Calculated properties

[r²SCAN] Zr5Te4 [I4/m], neutral Zr vacancy, site 8h at 0.31 0.37 0, Zr-rich: defect formation enthalpy ΔH_f = 1.59 eV
[r²SCAN] Al₃.₇₇₈Rh₀.₂₂₂C₃ [R3̄m], statistically disordered mixed crystal (remark: Its Rh was calculated without spin, though such an ion may have a moment. In our three tests the state with spin was the lower, so these values may be a wrong state's): formation enthalpy = -0.12 eV atom⁻¹
[r²SCAN with HSE06 band edges] Ta3N5 [Cmcm], Ru on Ta's site, site 8f at 0 0.13 0.56: PL band width W(300 K) for hole capture by the -1 state = 0.43 eV
[HSE] orthorhombic VBiCaO₅ [Pbca], (010)-oriented surface, O termination above Ca, from the bulk band edges: VBM depth below vacuum = 6.91 eV
[r²SCAN] Zr5Ge0.75Ir2.25 [P63/mcm], random alloy: mean atomic volume = 19.6 Å3/atom
[HSE] Si2N2O [Cmc21], O on N's site next to interstitial H (remark: the host may rearrange around O_N–H_i(-2); some electrons of O_N(-3) may be the host's own): association energy (energy released on pairing) for Fermi level at the conduction band minimum = -0.47 eV
[HSE] GaP (gallium(III) phosphide), Mg-Si pair (Mg_Ga–Si_Ga) (remark: shallow levels aren't counted): only stable charge state = 0 e
[r²SCAN] tetragonal Mo₂FeB₂ (molybdenum iron boride) [P4/mbm], (110)-oriented surface, Mo termination above 2 Fe: WF = 4.52 eV
[r²SCAN with HSE06 band edges] tetragonal Sr₃GeO₅ [P4/ncc], interstitial Sr (Srᵢ) (remark: further charges may be stable): PL band width W(300 K) for hole capture by the 0 state = 0.71 eV
[HSE] monoclinic CrO₂F₂ (chromyl fluoride) [P2₁/c], (001)-oriented surface, F termination above O, from the bulk band edges: VBM depth below vacuum = 10.16 eV
[HSE] tetragonal GaZn₂AgS₄ [I4̄2m], (110)-oriented surface, S termination above 2 Zn, from the bulk band edges: electron affinity (EA) = 4.06 eV
[HSE] rhombohedral AlFeLa₂O₆ [R3̄], (101̄4)-oriented surface, 2 O termination above La₂FeAlO₂, from the bulk band edges: VBM depth below vacuum = 6.96 eV